Computed values

r2SCAN-D4/SMD//B3LYP-D4 gives the aqueous cleavage of the Si-O bond of SiF2-O in the ring SiF2O(SiH2O)2 (a cluster model of strained SiO2) by water (3 further explicit waters, in pure water, associative path) (remark: this method missed its lab check) an activation free energy at 25 °C (largest rise from the reactants or any earlier minimum) of 35.6 kJ mol⁻¹ and a log10(k_Eyring/s⁻¹) per bond at 25 °C in pure water of 6.6.

HSE06-D3(BJ) on r2SCAN+rVV10 geometries gives one Kr atom on free-standing monolayer h-BN with a ten-atom hole (two fused rings) whose 8 rim atoms each carry one H (the relaxed defect's two sides differ, and one is called the upper) (remark: r2SCAN+rVV10 missed its lab check on the few such cases measured) an adsorption energy (in its physisorption well on the upper side, negative if bound) of -0.123 eV and an adsorption energy (in its physisorption well on the way out below, negative if bound) of -0.108 eV.

one-shot HSE06 on r2SCAN+rVV10 orbitals and geometries gives a free-standing (0001) film of 2 cation layers cut from hexagonal (P-3m1) La2O3 (indexed on a 3.9 × 3.9 × 6.1 Å cell, bare) (remark: not checked against measurements; the k-mesh can miss a band edge) an EA (bulk band edge, mean of both faces) of 1.25 eV.

rev-vdW-DF2 predicts that the sublimation Cu2(C15H28N3)2(s) → Cu2(C15H28N3)2(g) (C15H28N3 has SMILES CN(C)C(=NC1CCCCC1)[N-]C1CCCCC1) (molecular crystal, space group P-1, 2 formula units per primitive cell) (remark: this method missed its lab check on differences between like compounds; this functional's sublimation energies depend on the pseudopotentials) has a magnitude of the static lattice energy (vibrations neglected) of 193.6 kJ mol⁻¹, a sublimation enthalpy at 298 K, estimated as the static lattice energy magnitude minus 2RT of 188.7 kJ mol⁻¹, an energy required to separate the crystal into isolated molecules frozen at their crystal geometry of 203.5 kJ mol⁻¹ and a conformational energy change from the in-crystal to the relaxed gas-phase geometry of -9.9 kJ mol⁻¹.

RPBE-D3//r2SCAN+rVV10 gives HfCl₄ on Si(110) terminated by one H atom per surface Si atom (coverage 0.80 per nm², intact) (remark: not checked against measurements) a ΔE_ads (negative means binding) of -0.39 eV.

r2SCAN-D4//ωB97X-D3(BJ) predicts that the pre-reaction complex of the gas-phase protolysis TiF₄ + N₂H₄ → Ti(NH₂NH)F₃ + HF (singlet) (remark: not checked against measurements) has a 298 K enthalpy referenced to the isolated reactants of -82.4 kJ mol⁻¹.

PBEsol gives Pca2₁ HfO₂ with 6.25% Al on cation sites, compensated by vacancies on 1.56% of O sites ((111) film at -2% biaxial strain, one quasi-random Hf30Al2O63 cell, uniform polarization reversal through the tetragonal structure) (remark: the same calculation in r2SCAN+rVV10 missed its lab check; the polar phase is strongly distorted; the tetragonal structure is distorted; real films switch at far lower fields) a homogeneous-switching coercive field from the path's steepest slope, forward of 21.0 MV/cm and a homogeneous-switching coercive field from the path's steepest slope, backward of 7.6 MV/cm.

harmonic transition-state theory on RPBE//rev-vdW-DF2 predicts that the reaction Ru(chd)(CO)3* → Ru(chd)(CO)2* + CO* on Ru(0001) precovered with 7.5 NH per nm² (1.59 nm² cell, chd: 1,3-cyclohexadiene) (remark: may be too fast, as any rise to the separated fragments isn't counted; the reactant is unbound in this method, so this means little) has a log10 k_fwd (s⁻¹) at 200 °C of 12.7, a log10 k_fwd (s⁻¹) at 300 °C of 12.7 and a log10 k_fwd (s⁻¹) at 400 °C of 12.7.

HSE06 (relaxed in HSE06) predicts that a-In-Zn-O (In:Zn = 1:3) containing an H_i defect (153-atom sample no. 3) (remark: a learned potential made the glass; the activation energy is too high, to judge by measurements) has an effective long-range hopping barrier with the deepest site as energy zero, charge +1 of 1.53 eV.

HSE06 predicts that vanadium (V, which isn't a vacancy) on Si's site in 3C-SiC (F-43m) (with the pure elements as reservoirs) (remark: a lower state may be missing; a hybrid suits this metal reservoir poorly; not checked against measurements) has an E_form (EF at midgap) of 1.71 eV, a most stable charge state with the Fermi level at midgap of 1 e, an E_form at the VBM (q = +1) of 0.60 eV, an E_form at the VBM (q = 0) of 1.80 eV and an E_form at the VBM (q = -1) of 3.86 eV.

PBEsol predicts that antipolar orthorhombic Pbca HfO₂ with a bismuth cation fraction of 12.5% and a compensating oxygen-vacancy concentration of 3.12% of O sites (stress-free, one quasi-random Hf28Bi4O62 cell) (remark: not checked against measurements) has an energy relative to the polar orthorhombic Pca2_1 phase of 0.5 meV per formula unit.

ωB97M-V//ωB97X-D3(BJ) gives the gas-phase dissociative electron attachment e⁻ + Hf(MeCp)2Me(OMe) → Hf(MeCp)Me(OMe) + MeCp⁻ (remark: not checked against measurements) a thermodynamic energy threshold E_thr at 0 K of 2.54 eV.